| crystal | space group | system | method | remark | result |
|---|---|---|---|---|---|
| reaction Al(dmap)(CH3)* → Al(CH3)* + dmap* on Ni(111) | - | dmap: 1-dimethylamino-2-propoxide | harmonic transition-state theory on optB88-vdW//rev-vdW-DF2 | the same calculation in rev-vdW-DF2 missed its lab check on barriers | log10 of the rate constant of the forward reaction in s⁻¹ at 200 °C 3.4; log10 of the rate constant of the forward reaction in s⁻¹ at 300 °C 5.0; log10 of the rate constant of the forward reaction in s⁻¹ at 400 °C 6.1; log10 of the reverse rate constant in s⁻¹ at 300 °C, per site at unit coverages 8.0 |
| a-InGaZnO4 (6.9 OH/nm²) | - | reaction O-[C3H9Si]* + MoO2Cl2 → O-MoO2Cl* + [C3H9Si]Cl at a full inhibitor layer of (dimethylamino)trimethylsilane (bound by SiMe3(NMe2) + H* → SiC3H9* + C2H7N; 3.4 per nm²), less one molecule per cell,, 1.16 nm² cell | rev-vdW-DF2//r²SCAN+rVV10 | not checked against measurements; one patch of a glass that a learned potential made; other bonds change too; the slab has a lower form | reaction energy from the separated reactants to the adsorbed products -0.69 eV; reaction energy from the separated reactants to the separated products -0.33 eV |
| 180° ferroelectric domain wall parallel to (010) in the polar orthorhombic (Pca2_1) phase of ZrO2 | - | with the tetragonal pattern kept and the polar layers shifted by half a cell, strained across the polar axis by +1.5% along a and 0% along b | LDA on r²SCAN+rVV10 geometries | not checked against measurements | domain-wall energy 305.2 mJ/m²; coherent domain-wall motion barrier per step, with O kept in its cation tetrahedron 78.6 mJ/m² |
| gas-phase reaction W2O2F8 → 2 WOF4 | - | - | ωB97M(2)//PBE0-D3(BJ) | not checked against measurements | Δ_dissH(298 K) 70.3 kJ mol⁻¹ |
| Sb-doped SnO2 (P42/mnm, 6.25% of Sn sites substituted, 1.7×10²¹ cm⁻³) | - | periodic array of neutral dopants, at the undoped r2SCAN lattice | r²SCAN | not checked against measurements | ⟨Δa/a⟩ expected on full cell relaxation 0.270 %; strain along the c axis if the cell were allowed to relax 0.334 %; strain normal to the c axis if the cell were allowed to relax 0.237 %; solute lattice expansion coefficient (linear strain per solute number density) 1.56 Å³; calculated strain-only band gap change ΔE_g on doping -0.096 eV |
| Ti-Al compound TiAl | #123 | O_i migration, at the highest saddle for diffusion within the (001) plane, O next to 4 Al and 2 Ti | r²SCAN | run without spin, though r2SCAN would give the crystal moments | lower vibrational energy ħω of O perpendicular to the migration path (host atoms fixed) 41 meV; higher O vibrational frequency ħω normal to the jump path in a rigid host lattice 56 meV |
| organosilica glass (SiCOH) with Si:CH3 = 3:1 (model composition Si30C10O55H30) | - | reaction Si-CH3 + HF → Si-F + CH4 of one molecule with one Si-CH3 bond, at one 1.83 Å bond picked for a low product, with the attacked Si bonded to 3 O and 1 C, and the leaving C to 3 H and 1 Si at angles of 110°, 111° and 112° to the bond, with the molecule beside it, before it reacts | r²SCAN+rVV10 | the glass is a bond-switching model | d(Si–C) between the attacked and leaving atoms 1.84 Å; separation between the Si under attack and the incoming molecule's F 2.78 Å; F–H distance (F from the molecule, H the transferred atom) 0.96 Å; distance between the leaving-group carbon and the transferring hydrogen 3.66 Å |
| single Li atom on free-standing graphene with a single C vacancy (biaxial tension, 2%) | - | where it lands, in a periodic sheet of 71 atoms | r²SCAN+rVV10 | - | adatom-side work function 4.00 eV |
| gas-phase reaction Pt(CH3)3Cp → Pt(CH3)2Cp + CH3 | - | - | ωB97M(2)//PBE0-D3(BJ) | not checked against measurements | enthalpy change for the reaction at 298 K 230.4 kJ mol⁻¹ |
| bond scission of adsorbed BHCl2 that gives BHCl* and Cl* on molybdenum (110) | - | - | harmonic transition-state theory on RPBE//rev-vdW-DF2 | - | log10 of the rate constant of the forward reaction in s⁻¹ at 200 °C 12.1; log10 of the rate constant of the forward reaction in s⁻¹ at 300 °C 12.3; log10 of the rate constant of the forward reaction in s⁻¹ at 400 °C 12.4; log10 of the reverse rate constant in s⁻¹ at 300 °C, per site at unit coverages 3.5; common logarithm of the reaction probability per molecule striking the surface from the gas at 300 °C 0.0 |
| zinc oxide (ZnO) | - | interstitial Ni | DD-RSH-CAM | this charge state isn't settled | r_min(Ni–O), charge state q = +4 2.04 Å; r_min(Ni–O), charge state q = +2 2.03 Å |
| (0001)-oriented wurtzite Al0.67Sc0.33N between shorted (111)-oriented aluminum electrodes | - | 8 cation planes thick, ordered alloy with zigzag chains of the rarer cation, fcc Al strained to fit the film, abrupt single-domain model, with 1 N removed and 1 O added for each outermost cation at its top interface, at the bottom electrode | TASK on r²SCAN+rVV10 geometries | the same calculation in r2SCAN+rVV10 missed its lab check; an electrode reconstructed; carriers spilled into the film in r2SCAN+rVV10, so barriers and fields reflect a pinned band edge, not the interface; includes any change in the interface's bonding | n-type Schottky barrier for P away from the electrode relative to P toward it -0.56 eV |
| lithium niobium oxide (LiNbO3) | #161 | LiNbO3-type structure, in tension along [10-10], other stresses relaxed | GGA-PBEsol | - | true tensile stress at 1% strain 1.60 GPa; true tensile stress at 2.5% strain 3.89 GPa; true tensile stress at 5% strain 7.06 GPa; true tensile stress at 7.5% strain 9.39 GPa; true tensile stress at 8.8% strain 9.83 GPa; true tensile stress at 10% strain 9.60 GPa |
| alpha-quartz SiO2 | #154 | substitutional Pt on the Si site, charge 0, spin 1, about C2 symmetry, nucleus: O with 1 Si at 1.63 Å and 1 Pt at 1.89 Å, 1.89 Å from the atom with the most spin, mean of 2 alike | HSE | - | p contribution to the site's PAW-sphere spin magnetisation 0.188 electrons |
| Al solute atom at the [001] symmetric tilt Σ5 (310) grain boundary in face-centred cubic Cu | - | most stable site, one solute atom per 0.81 nm² | r²SCAN | - | minimum Al-Cu distance from the solute 2.59 Å; net atomic charge of the Al solute (Bader) 1.41 e; aluminum solute atomic volume from Voronoi analysis 14.3 Å³ |
| a-Ta2O5 (4.7 OH/nm²) | - | reaction Ru(tmm)(CO)3 → Ru(tmm)(CO)2* + CO (Ru(tmm)(CO)3 = tricarbonyl(trimethylenemethane)ruthenium), 1.27 nm² cell, gas at 10 Pa | transition-state theory on rev-vdW-DF2//r²SCAN+rVV10 | this method missed its lab check on sticking probabilities; one patch of a glass that a learned potential made; the slab has a lower form | Arrhenius activation energy E_a with the adsorbed state as initial state, T = 250 °C 1.60 eV; log10(k/s⁻¹) from the adsorbed state at 250 °C -2.7; log10 of the reverse rate constant in s⁻¹ at 250 °C 8.0; log10 of the reactive sticking coefficient at 250 °C -14.1 |
| the second transition state in the aqueous cleavage of the Si-O bond of Si(OSiH3)(OH)2-OSiH3 (a cluster model of SiO2) by F⁻ with NH4⁺ | - | 3 further explicit waters, etchant at 1 mol/L, its parts already together, associative path; at this point: Si-O breaks | B3LYP-D4/C-PCM | - | length of the Si–O bond to the leaving group 2.330 Å; imaginary frequency (absolute value) 200 1/cm |
| amorphous multicomponent oxide with In, Ga and Zn cations in a mole ratio of 1:1:2 | - | In atom (neighbours O at 2.09, 2.14, 2.15, 2.24 and 2.27 Å; nearest metal Zn at 2.83 Å; 2.19 Å from the defect) at an O vacancy (charge +1; the missing O was bonded to 1 In, 1 Ga and 2 Zn; nearest metals Zn at 1.8 Å, Ga at 1.9 Å, In at 2.2 Å, Zn at 2.4 Å and In at 3.4 Å) | HSE06 on r²SCAN geometries | not checked against measurements; a learned potential made the glass; it may ionize in a larger cell; this method's Ga and In couplings were 30 to 70% too small in two measured radicals; the isotropic part lacks core polarization; this form is never the stable one in HSE06 | isotropic hyperfine parameter a for In-115 224 MHz; smallest-magnitude principal value of the ¹¹⁵In hyperfine tensor 203 MHz; principal value of A(¹¹⁵In) with the second-largest magnitude 205 MHz; strongest principal hyperfine coupling to the indium-115 nucleus 264 MHz |
| [Zr(C2H5NO2)(OH)2(H2O)4]²⁺ in aqueous solution | - | distorted dodecahedral, singlet, ligand bound by 2 carboxyl O, protonated at amine N; ligand, in any protonation state: glycinate | ωB97M-V/SMD//B3LYP-D4 with no outer waters | - | orbital energy of the HOMO -10.902 eV; E(LUMO) (may correspond to a diffuse state) 0.426 eV; implicit solvation energy -906.3 kJ mol⁻¹; dipole moment (origin at the center of mass) 17.92 D |
| c-C(C)CCCHCHCH/Ru(10-15) | - | - | RPBE//rev-vdW-DF2 | the same calculation in rev-vdW-DF2 missed its lab check | formation energy w.r.t. CH4(g) + H2(g) 9.21 eV |
| parallel-stacked bilayer WSe2 in AbA BcB registry | - | at +1% biaxial strain, sites lettered from the bottom, anions in capitals | HSE06-D3(BJ) on r²SCAN+rVV10 geometries | not checked against measurements | potential step (top vacuum minus bottom vacuum) -47.4 mV |
| HfSiO4 | #141 | defect pair of substitutional N on the O site and an O monovacancy, charge -1, atom: Hf with 1 N at 2.11 Å and 6 O at 2.14 to 2.29 Å, 2.1 Å from the defect | r²SCAN ΔSCF | such values missed their lab check, which had only other elements; the frozen core may make Hf's shifts 10 to 20% too large | Hf 4f XPS chemical shift relative to the defect-free host -0.98 eV; Hf 4f initial-state CLS vs. defect-free bulk -0.64 eV; core-hole screening component of the hafnium 4f XPS chemical shift vs. the defect-free crystal -0.34 eV |
| reaction N(CH3)2* + NH3* → HN(CH3)2* + NH2* on N-terminated ε-TaN(10-11) | - | - | harmonic transition-state theory on rev-vdW-DF2 | this method missed its lab check on barriers | base-10 logarithm of the per-site forward rate constant in s⁻¹ at 200 °C and unit coverages 1.5; base-10 logarithm of the per-site forward rate constant in s⁻¹ at 300 °C and unit coverages 3.3; base-10 logarithm of the per-site forward rate constant in s⁻¹ at 400 °C and unit coverages 4.6; log10 of the reverse rate constant in s⁻¹ at 300 °C, per site at unit coverages 1.3 |
| reaction Rh(CH2CHCHCH2)(Cp)* → Rh(Cp)* + CH2CHCHCH2* on Rh(111) | - | - | r²SCAN+rVV10//rev-vdW-DF2 | the same calculation in rev-vdW-DF2 missed its lab check; DFT didn't follow the whole path; the slab's lower magnetic state isn't used | activation barrier relative to the adsorbed reactant 0.70 eV; E_TS relative to the gas-phase reactant -2.59 eV |
| the gas-phase dissociation GeF2(OH) → GeF2 + OH | - | - | r²SCAN-D4//ωB97X-D3(BJ) | not checked against measurements | dissociation energy at 0 K 2.05 eV |
| Σ9 (771)/(-5-57)[1-10] asymmetric tilt grain boundary in diamond-cubic Ge | - | - | r²SCAN | a lower structure may exist | radius of the largest empty sphere, measured to the nearest atom center 2.96 Å |
| β-Si3N4(0001) with 6.0 OH and 6.0 NH per nm² | - | Hf atom (bonded to 4 Cl, and to O of the surface) of intact adsorbed HfCl4, coverage 0.67 per nm² | PBEsol ΔSCF on r²SCAN+rVV10 geometries | not checked against measurements; the surface is metastable, as it has a lower form; a bond of the surface opens; less sure for a transition metal in a compound | Hf 4f7/2 core-level shift with respect to Hf bound to 4 Cl atoms in gaseous HfCl4 -1.40 eV |
| gallium nitride (GaN) | - | substitutional Ta on the Ga site, charge +2, atom: Ga with 4 N at 1.92 to 2.03 Å, 3.3 Å from the defect | HSE06 ΔSCF on r²SCAN geometries | such values missed their lab check, which had only other elements | Ga 2p XPS chemical shift relative to the defect-free host 0.96 eV |
| bare silicon (001) wafer surface, 2×1 reconstructed | - | reaction PH3(g) → PH2* + H* (dissociative adsorption) at the two atoms of one dimer (bare Si and bare Si), 2.36 nm² cell | transition-state theory on rev-vdW-DF2//r²SCAN+rVV10 | r2SCAN+rVV10 missed its lab check on barriers | log10 r (r in s⁻¹ per free site), from the gas phase at 1 Torr and 600 °C 4.6; log10 r (r in s⁻¹ per free site), from the gas phase at 1 Torr and 800 °C 4.3; log10 r (r in s⁻¹ per free site), from the gas phase at 1 Torr and 1000 °C 4.0; log₁₀ of the first-order rate constant for reaction from the adsorbed state, in s⁻¹, at 400 °C 7.9; log₁₀ of the first-order rate constant for reaction from the adsorbed state, in s⁻¹, at 600 °C 9.0; log₁₀ of the first-order rate constant for reaction from the adsorbed state, in s⁻¹, at 800 °C 9.6 |
| (111) facet of NiSi, Ni/Si-terminated, with adsorbed CH | - | 1.16 nm² cell | optB88-vdW//rev-vdW-DF2 | not checked against measurements | adlayer formation energy per adsorbate at 0.9/nm², with gaseous CH4 and H2 as reference states 0.96 eV; adlayer formation energy per adsorbate at 3.5/nm², with gaseous CH4 and H2 as reference states 1.08 eV; adlayer formation energy per adsorbate at 5.2/nm², with gaseous CH4 and H2 as reference states 1.07 eV |
| amorphous multicomponent oxide with In, Ga and Zn cations in a mole ratio of 3:2:1 | - | In atom (neighbours O at 2.03, 2.06, 2.14 and 2.17 Å; nearest metal In at 3.16 Å; 2.7 Å from the defect) at an O vacancy (charge +1; the missing O was bonded to 2 In, 1 Ga and 1 Zn; nearest metals Ga at 2.0 Å, Zn at 2.5 Å, In at 2.7 Å, In at 3.1 Å and In at 3.6 Å) | r²SCAN | not checked against measurements; a learned potential made the glass; it may ionize in a larger cell; this method's Ga and In couplings were 30 to 70% too small in two measured radicals; the isotropic part lacks core polarization; this form is never the stable one in HSE06 | isotropic hyperfine parameter a for In-115 151 MHz; smallest-magnitude principal value of the ¹¹⁵In hyperfine tensor 147 MHz; principal value of A(¹¹⁵In) with the second-largest magnitude 147 MHz; strongest principal hyperfine coupling to the indium-115 nucleus 160 MHz |
| a free-standing (110) film of 8 cation layers cut from monoclinic (P21/c) Hf0.5Zr0.5O2 | - | Hf and Zr in alternate planes, with 3 × (O replaced by 2 F) on each face per 38 Å² cell | one-shot HSE06 on r²SCAN+rVV10 orbitals and geometries | not checked against measurements | surface energy (mean of both faces, relative to the crystal and free HF and H2O at 0 K) -0.70 J/m2; relative energy (references: monoclinic P21/c bulk, free HF and free H2O, 0 K) -208.1 meV per cation; energy of the parent bulk crystal relative to the bulk monoclinic (P21/c) phase 0.1 meV per cation; ΔE per O → 2 F exchange vs. the bare slab (HF in, H2O out, negative if favorable) -1.702 eV; ionisation potential shift relative to the clean slab (measured from the bulk valence band maximum, averaged over the two faces) 3.68 eV |